{"compound": "WTa2Ba4O12", "space_group": "R3m", "system": "at T = 600 K", "method": "DFT (r2SCAN)", "lattice thermal conductivity [W/(m K)]": 1.8, "isotopically pure lattice thermal conductivity [W/(m K)]": 1.8, "lattice thermal conductivity in 100 nm grains [W/(m K)]": 1.7, "lattice thermal diffusivity [mm²/s]": 0.67, "isochoric heat capacity [MJ/(m³ K)]": 2.71, "heat capacity weighted anharmonic linewidth percent of frequency": 5.3}
{"compound": "stannite SnZnCu2S4", "system": "at T = 600 K", "method": "DFT (r2SCAN)", "lattice thermal conductivity (a) [W/(m K)]": 4.2, "lattice thermal conductivity (b) [W/(m K)]": 4.2, "lattice thermal conductivity (c) [W/(m K)]": 4.0}